Q: What does PET-MAD-S 1.6 (machine-learned potential) give for Sr2CaMgF8 (I4/mmm, No. 139) (remark: doubtful: the cell and its end members may not have kept one structure)?
A: The excess enthalpy over a mechanical mixture of P4/mmm SrCaF4 and P4/mmm SrMgF4 is 4.415 meV atom⁻¹.